Computed values

N on O's site with added F near the interface of amorphous SiO$_2$ on amorphous InGaZnO$_4$ (model 2), 6.4 Å into the a-InGaZnO$_4$ from interface 1 | hybrid DFT (HSE06) (remark: one site in one model; this method missed its lab check) | A$_{iso}$(14N) of the atom with the highest spin population, q = +3: 47.1 MHz